SevenNet-0 (machine-learned potential) predicts that the zinc-blende Si0.5Ge0.5 (110) surface (H-terminated 3.9 Å slab) has a surface energy relative to the bulk and H2 molecules of 0.080 J/m².